compound & space group & case & method & remark & result \\
\hline
orthorhombic RuSn3Pb5 & Amm2, #38 & - & rev-vdW-DF2 & doubtful: the cell and its end members may not have kept one structure & formation energy referenced to the P-62m phases of RuSn8 and RuPb8 13.42 meV per atom \\
trigonal HgZn3STe3 (11-20) surface & P3m1, #156 & 8.5 Å thick & HSE12s & - & EA 3.53 eV \\